Calculated properties

[HSE] Zn2SiSe4 in I-4: magnetic moment per atom = 0.00 μB/atom
[derived from HSE06, and from the study of doping limits (r2SCAN+rVV10, against HSE06's band edges)] Ca2CuZn2P3 in P63/mmc: separation of the n-type and p-type Fermi-level pinning energies = 1.08 eV
[r²SCAN] barium calcium lead oxide Ba3CaPb2O8 in Pm: magnetic moment per atom = 0.00 μB/atom
[r²SCAN] intermetallic CaPtCd2 in Cmcm: atomic volume = 22.2 Å^3/atom
[r²SCAN] yttrium copper sulfide Y4CuS3 in Cmmm: magnetic moment per atom = 0.00 μB/atom
[r²SCAN] intermetallic FeNi8 in I4/mmm: mass density = 9.13 g/cc, signed distance to the hull of all other phases (positive above) = -3 meV per atom, E_coh per atom = 4.70 eV atom⁻¹, D(E_F) = 0.64 per eV per atom
[r²SCAN] intermetallic Fe3Sn in Pmmn: mass density = 8.39 g/cc, signed distance to the hull of all other phases (positive above) = 119 meV per atom, E_coh per atom = 4.18 eV atom⁻¹, D(E_F) = 0.49 per eV per atom
[r²SCAN] zirconium titanium telluride Zr27TiTe26 in P-6m2 (remark: the magnetic order is undecided): magnetic moment per atom = 0.00 μB/atom
[r2SCAN+rVV10] cesium mercury telluride Cs2HgTe in Fm-3m, (210) slab (remark: perhaps lowered by a distortion): surface energy γ = 0.31 J m-2
[r²SCAN] bismuth magnesium manganese oxide Bi2MgMnO6 in R3: ΔH_f = -1.86 eV atom⁻¹
[r²SCAN] Nb3SiC in Cmcm: magnetic moment per atom = 0.00 μB/atom
[r²SCAN] titanium gallium carbide Ti3GaC in Cmcm, F(i): binding energy for single-F insertion = 3.07 eV, lattice volume expansion due to a single fluorine interstitial = 7.0 Å^3, change in total magnetic moment of the cell on adding one F atom = 0.00 Bohr magnetons
[r2SCAN+rVV10] silver zinc indium selenide AgZnInSe3 in I-42d, elements: metals: lowest antisite pair formation energy = 0.09 eV
[r²SCAN] CdCu2SiTe2Se2 in C2, (100) slab: surface energy γ = 0.28 J m-2
[r2SCAN+U] Ge2VO6 in C2/c: surface oxygen vacancy formation energy = 3.40 eV
[r²SCAN] BaRh3Si2 in Imma: atomic volume = 17.1 Å^3/atom
[r²SCAN] Ca7GaIr16O48 in Cm, (1-21) surface: surface energy γ = 0.91 J m-2
[r²SCAN] layered perovskite Ti2Ca3O7, (100) slab (remark: with the H2O split): H2O adsorption energy (ΔE_ads) at a cationic metal or metalloid center = -1.58 eV, CO adsorption energy minus H2O adsorption energy on a metal/metalloid cation = 1.28 eV
[r²SCAN] SnSiS4 in I-4, (100) slab: surface energy γ = 0.47 J m-2
[r²SCAN] intermetallic Mg4PdGa in I422, (332) slab: vacuum work function = 3.85 eV
[RPBE] intermetallic PdAu3 in I4/mmm, (213) slab: surface energy γ = 0.78 J m-2
[the study of doping limits (r2SCAN+rVV10, against HSE06's band edges)] Al5Sb3Te3 in Cm: p-type doping limit above the VBM = -0.14 eV, E_C − E_F at the n-type doping limit = 0.36 eV, doping limit (lesser of n-type and p-type) = -0.14 eV
[r²SCAN] bismuth tantalum oxide BiTaO4 in P-1: magnetic moment per atom = 0.00 μB/atom
[HSE] La2NHCl2 in Ibam: computed bandgap energy = 4.13 eV